DFT results

formula; space group; system; theory; remark; electron work function [eV]
Ga1 Ti2(001) slab; #63; t_film = 11.3 Å; mBEEF; -; 4.30
In1 Pd2(010) slab; #62; t_film = 6.3 Å; GGA-PBEsol; -; 4.61
Ba1 Bi1 Pt1(11-20) slab; #194; t_film = 9.4 Å; GGA-PBEsol; -; 3.62
Ru4Ir4Co; -; (100) film, about 8 Å thick (on the ordered crystal's own axes); r²SCAN; doubtful; 4.56
La2 Pd1 Rh2(101) slab; #127; t_film = 5.1 Å; r²SCAN; -; 2.76
Au4 Ca5 Ge1(110) slab; #123; t_film = 10.0 Å; r²SCAN+SOC; -; 2.96
L21 TiCu2Al(110) slab; -; t_film = 8.4 Å; DFT-LDA; -; 4.76
La2 Mg5 Y1(110) slab; #139; t_film = 12.9 Å; HSE; -; 3.26